1. monoclinic RbCdAsO₄ (No. 11): r²SCAN mean Rb Bader volume 26.9 Å3, mean Cd Bader volume 15.2 Å3, mean As Bader volume 7.6 Å3, mean O Bader volume 16.6 Å3
2. monoclinic RbAcSnSe₃ (No. 11): r²SCAN+rVV10 electric field gradient Vzz at Rb -2.25 ×10²¹ V/m², EFG asymmetry parameter η at the Rb site 0.43, magnitude of the Rb quadrupole coupling constant 7.26 MHz, highest-frequency Rb NQR line 3.74 MHz, electric field gradient Vzz at Ac 12.6 ×10²¹ V/m², EFG asymmetry parameter η at the Ac site 0.82
3. C2H10F10N2Np2 (C2/c): r²SCAN+rVV10 stiffness matrix element C44 31.0 GPa, stiffness matrix element C55 17.7 GPa, stiffness matrix element C66 15.5 GPa, stiffness matrix element C15 13.7 GPa, stiffness matrix element C25 11.2 GPa, stiffness matrix element C35 -0.1 GPa
4. LiMnO(PO4) (P-1): r²SCAN+U mean Bader effective charge QB of Li 0.91 e, mean Bader effective charge QB of Mn 2.10 e, mean Bader effective charge QB of P 3.88 e, mean Bader effective charge QB of O -1.38 e